DFT results

* MgCN2 (P63/mmc): LDA theoretical smallest direct gap 3.897 eV
* HfMnO9Pb3Ti (P3m1): LDA theoretical band gap 0.9 eV
* As2CaPd2Y (P-3m1): PET-OMat-S (machine-learned potential) formation energy -1.1 eV per atom
* Cd6HgTe7 (R3m): MACE-MPA-0 (machine-learned potential) volume 37 Å³ per atom